Simulation summary

FeB-type hafnium monosilicide(001), 13.1 Å thick film | PBE | mean nearest-neighbor separation: 2.572 Å | z_max − z_min of the slab's atomic positions: 12.15 Å | shortest nearest-neighbor distance: 2.431 Å
rutile germanium dioxide(001) (space group No. 136), 10.2 Å thick film | PBE | mean nearest-neighbor separation: 1.861 Å | z_max − z_min of the slab's atomic positions: 9.080 Å
Al3PAsSb(010) (space group No. 8), 4.1 Å thick film | PBEsol | mean nearest-neighbor separation: 2.378 Å | z_max − z_min of the slab's atomic positions: 3.070 Å | shortest nearest-neighbor distance: 2.296 Å
iridium ditelluride(110) (space group No. 12), 9.3 Å thick film | PBE | mean nearest-neighbor separation: 2.584 Å | z_max − z_min of the slab's atomic positions: 8.660 Å | shortest nearest-neighbor distance: 2.506 Å
GeSiCSn (space group R3m), (11-20) surface, 3.7 Å film | PBEsol | mean nearest-neighbor separation: 2.008 Å | z_max − z_min of the slab's atomic positions: 2.914 Å | shortest nearest-neighbor distance: 1.793 Å
CuPt-ordered AlGaAs2(11-20), 8.1 Å thick film | PBE | mean nearest-neighbor separation: 2.468 Å | z_max − z_min of the slab's atomic positions: 6.628 Å | shortest nearest-neighbor distance: 2.450 Å
hafnium niobium carbide (HfNbC2) (space group No. 123), (110) surface plane, 4.6 Å thick film | PBE | mean nearest-neighbor separation: 2.198 Å | z_max − z_min of the slab's atomic positions: 2.289 Å | shortest nearest-neighbor distance: 2.142 Å
Sn2GeSeTe2(11-20) (space group No. 156), 8.5 Å thick film | PBEsol | mean nearest-neighbor separation: 2.772 Å | z_max − z_min of the slab's atomic positions: 6.734 Å | shortest nearest-neighbor distance: 2.571 Å